We ran DFT-r2SCAN on (100) cleavage through a layer of substitutional Te on Mo sites in cubic molybdenum (Mo) (Im-3m) (2.52 Te per nm² or 1 per 4 primitive cells of the plane, neutral cell, cut between atomic planes 1.58 Å apart, with Te on the relaxed surface after cleaving) (remark: r2SCAN probably overstates the clean faces' magnetism) and found that its Te Bader charge is -0.59 e, its nearest Te–Mo separation is 2.934 angstrom and its vertical position of Te with respect to the outermost host atom (positive outward) is 0.53 angstrom.
We ran DFT-r2SCAN on a complex of Ga-site Si and P-site Te in gallium(III) phosphide (GaP) (charge 0, atom: Te with 3 Ga at 2.61 Å, part of the defect) and found that its Te Bader charge q (ground state) is -0.45 e.